[r2SCAN+rVV10] MgBi2F8 [C2/m]: direction-averaged hole mass m_h (harmonic mean) = 1.758 m_e
[DFT-LDA] L12 Ni3Al, +1.6% biaxial strain in the (001) plane (remark: doubtful): volume per atom = 10.6 Å³ per atom
[DFT (r2SCAN)] AgHg2ScSe4 [I-42m]: density = 6.324 g cm⁻³, ⟨d_NN⟩ = 2.614 angstrom, unit cell dimension a = 6.126 angstrom, lattice constant c = 12.17 angstrom, average Sc-site bond length (4 nearest neighbors) = 2.580 angstrom
[MACE-MPA-0 (machine-learned potential)] CrNi2Ag [P4/mmm, tetragonal], at 5 GPa: volume per atom = 12.6 Å³ per atom